DFT results

| compound | symmetry | system | method | result |
|---|---|---|---|---|
| Mg8Pd2Zn | C2/m | (100) surface, ending in half a plane of Zn over Mg | r2SCAN | outward relaxation of surface Zn atoms relative to the slab center -0.35 Å |
| (10-10) SrPd2Cu3 surface | P6/mmm | terminated by half a layer of SrCu over Pd | r2SCAN | outward relaxation of surface Cu atoms relative to the slab center -0.27 Å; outward relaxation of surface Sr atoms relative to the slab center -0.14 Å |
| (100) Cs3MnF7 surface | P4/mbm | terminated by Cs over F | r2SCAN+U | outward relaxation of surface Cs atoms relative to the slab center -0.09 Å |
| (100) sarcopside-type Ni3(PO4)2 surface | P2_1/c | terminated by O over NiPO2 | r2SCAN+U | outward relaxation of surface O atoms relative to the slab center -0.06 Å |
| (11-20) AgInSe2 surface | P3m1 | terminated by AgInSe2 over AgInSe2 | r2SCAN+rVV10 | outward relaxation of surface Ag atoms relative to the slab center -0.79 Å; outward relaxation of surface In atoms relative to the slab center -0.57 Å |
| (10-10) Au2Al2Sn surface | P6_3/mmc | terminated by half a layer of Sn over AuAl | r2SCAN | outward relaxation of surface Sn atoms relative to the slab center -0.13 Å |
| Ni5Sb2 | C2/m | (101) surface, ending in Ni5Sb2 over Ni5Sb2 | r2SCAN | outward relaxation of surface Sb atoms relative to the slab center 0.17 Å; outward relaxation of surface Ni atoms relative to the slab center -0.10 Å |
| (001) BaPdSn surface | P2_1/c | terminated by Pd over BaSn | r2SCAN | outward relaxation of surface Pd atoms relative to the slab center -0.15 Å |
| SrVO3 | P21/m | (010) surface, ending in SrVO3 over SrVO3 | r2SCAN+U | outward relaxation of surface Sr atoms relative to the slab center -0.04 Å; outward relaxation of surface V atoms relative to the slab center -0.21 Å |
| CaSn2N2 | R-3m | (0001) surface, ending in Sn over N | r2SCAN+rVV10 | outward relaxation of surface Sn atoms relative to the slab center 0.00 Å |
| (100) La3Pt4Ga4 surface | Immm | terminated by La3Pt4Ga4 over La3Pt4Ga4 | r2SCAN | outward relaxation of surface Pt atoms relative to the slab center -0.13 Å; outward relaxation of surface Ga atoms relative to the slab center 0.13 Å |
| (11-21) YbZn2As2 surface | P-3m1 | terminated by Zn over As | r2SCAN | outward relaxation of surface Zn atoms relative to the slab center -0.41 Å |
| (100) RhSbO4 surface | I4_1md | terminated by O over RhSbO2 | r2SCAN | outward relaxation of surface O atoms relative to the slab center 0.00 Å |
| (10-14) GeAs2Se4 surface | R-3m | terminated by Se over As | r2SCAN+rVV10 | outward relaxation of surface Se atoms relative to the slab center -0.12 Å |
| (110) ScCu4In surface | F-43m | terminated by half a layer of Cu over ScCu2In | r2SCAN | outward relaxation of surface Cu atoms relative to the slab center -0.24 Å |
| Pb6CdTeO10 | C2221 | (011) surface, ending in 2 Pb (out of Pb2O2) over 2 O (out of Pb2O2) and PbO | r2SCAN | outward relaxation of surface Pb atoms relative to the slab center -0.10 Å |
| (11-20) Zn4Se3S surface | R3m | terminated by Zn4Se3S over Zn4Se3S | r2SCAN | outward relaxation of surface S atoms relative to the slab center -0.11 Å; outward relaxation of surface Se atoms relative to the slab center 0.23 Å |
| V3(P2S6)2 | C2 | (101) surface, ending in 2 P over 2 S | r2SCAN+rVV10 | outward relaxation of surface P atoms relative to the slab center 0.35 Å |
| (100) half-Heusler ErPtBi surface | - | terminated by half a layer of Pt over ErBi | r2SCAN | outward relaxation of surface Pt atoms relative to the slab center -0.52 Å |
| (10-12) Ta5N6 surface | P6_3/mcm | terminated by N over Ta, N and Ta | r2SCAN | outward relaxation of surface N atoms relative to the slab center -0.05 Å |
| (10-1) HfSe3 surface | P2_1/m | terminated by Se over 2 Se | r2SCAN+rVV10 | outward relaxation of surface Se atoms relative to the slab center 0.03 Å |
| (11-1) RbSbO2 surface | C2/c | terminated by O over Sb | r2SCAN | outward relaxation of surface O atoms relative to the slab center -0.42 Å |
| (10-12) HoCuSi surface | P6_3/mmc | terminated by CuSi over 2 Ho | r2SCAN | outward relaxation of surface Si atoms relative to the slab center -0.33 Å; outward relaxation of surface Cu atoms relative to the slab center -0.79 Å |
| Ag2Ga2Te3S | C2 | (001) surface, ending in half a plane of Te over Ag | r2SCAN+rVV10 | outward relaxation of surface Te atoms relative to the slab center 0.19 Å |